Computed values

HSE06 with spin–orbit coupling run on junction between In0.5Al0.5As0.625Sb0.375 and In0.25Al0.3125Ga0.4375As, pseudomorphic on InP(001) finished: electron barrier from the first layer into the second = -0.277 eV, hole barrier from the first layer into the second = 0.342 eV, calculated first layer's gap = 1.044 eV, calculated second layer's gap = 1.110 eV
a dielectric-dependent hybrid with spin–orbit coupling run on junction between β-Al0.75Ga1.25O3 and β-In0.25Ga1.75O3, pseudomorphic on β-Al0.75In0.25GaO3(−201) finished: electron barrier from the first layer into the second = -0.609 eV, calculated first layer's gap = 5.709 eV, calculated second layer's gap = 4.867 eV
r2SCAN+rVV10 with HSE06 band edges run on YScO3 (100)/LiO (11-20) heterojunction finished: valence offset (film less substrate) = -0.19 eV, conduction offset (film less substrate) = 1.75 eV
r2SCAN with HSE06 band edges run on Zr3In on SiGe(001) (remark: this method failed its lab check) finished: electron barrier = 0.69 eV, hole barrier = 0.34 eV
r2SCAN+rVV10 run on ZnAl2O4 (001)–Cr (110) interface finished: spacing = 1.52 Å
HSE06 with spin–orbit coupling run on junction between MgS0.625Te0.375 and AlP0.5Sb0.5, pseudomorphic on InP(110) finished: hole barrier from the first layer into the second = -1.148 eV, calculated first layer's gap = 2.818 eV, calculated second layer's gap = 1.453 eV
HSE06 with spin–orbit coupling run on junction between AlAs0.0625Sb0.9375 and In0.6875Ga0.3125As0.5Sb0.5, pseudomorphic on GaSb(001) finished: electron barrier from the first layer into the second = -1.062 eV, hole barrier from the first layer into the second = -0.234 eV, calculated first layer's gap = 1.502 eV, calculated second layer's gap = 0.205 eV
r2SCAN with HSE06 band edges run on LaSi in contact with Si (001), with Y segregation (remark: this method failed its lab check) finished: electron barrier = 0.21 eV, hole barrier = 0.91 eV
r2SCAN+rVV10 run on 2L-CuI finished: work of separation = 0.251 J/m², shear stiffness = 9.2 GPa/nm, gap between the layers' outermost nuclei = 3.395 Å
r2SCAN+rVV10 run on Fm-3m PbSe(110) on R-3m RbDyS2(10-14) finished: work of separation = 0.47 J/m², shortest distance across = 2.92 Å, interface dipole = 0.69 eV
r2SCAN+rVV10 with HSE06 band edges run on Ba3SiO5 (110)/YTaO4 (001) heterojunction finished: valence offset (film less substrate) = 1.67 eV, conduction offset (film less substrate) = 0.98 eV
r2SCAN+rVV10 with HSE06 band edges run on monolayer GaS stacked on monolayer PbBi2Te4 (remark: this method failed a lab check: barrier for holes) finished: hole barrier from the lower sheet into the upper = 1.264 eV
r2SCAN+rVV10 run on monolayer TiNBr stacked on monolayer CdI2 finished: binding energy = 9.74 meV/Å², spacing = 3.637 Å, interface dipole = 0.003 eV
r2SCAN+rVV10 run on hexagonal NbN (10-11)/As2S3 (010) finished: shortest distance across = 2.42 Å, interface dipole = -2.24 eV
r2SCAN+rVV10 run on PdCoO2 (0001)/Rb2TeCl6 (111) finished: shortest distance across = 2.30 Å, interface dipole = 0.08 eV
r2SCAN run on amorphous La0.8Al0.2O1.29N0.14/4H-SiC interface (remark: a learned potential made the glass) finished: insulator density = 5.644 g/cm³, insulator's optical permittivity = 4.203
a dielectric-dependent hybrid with spin–orbit coupling run on β-Al0.5Ga1.5O3/β-Al1.5Ga0.5O3 on β-Al1.25Ga0.75O3(001) (remark: this method failed a lab check: barrier for holes) finished: hole barrier from the first layer into the second = 0.253 eV
r2SCAN+rVV10 run on F-43m BeTe(110) on F-43m InP(110) finished: work of separation = 1.45 J/m², shortest distance across = 2.14 Å, interface dipole = 0.05 eV
r2SCAN+rVV10 with HSE06 band edges run on Lu2O3 (100)/SnO (001) heterojunction finished: valence offset (film less substrate) = -3.98 eV, conduction offset (film less substrate) = 1.50 eV
r2SCAN run on RuSb in contact with Si (111) finished: interface energy = -0.07 J/m²
r2SCAN+rVV10 with HSE06 band edges run on ScPtSb (110) with a LiGa (110) overlayer (remark: this method failed a lab check: a barrier's change between two metals on one substrate) finished: electron barrier = 0.45 eV, hole barrier = 0.32 eV
r2SCAN run on V3Si in contact with Si (110), with As segregation finished: interface energy = 0.69 J/m²
r2SCAN+rVV10 with HSE06 band edges run on Fm-3m PbF2(111) on P4/nmm ThOTe(001) finished: valence offset (film less substrate) = -3.11 eV
r2SCAN with HSE06 band edges run on RhGe in contact with Ge (001) finished: electron barrier = 0.68 eV, hole barrier = -0.03 eV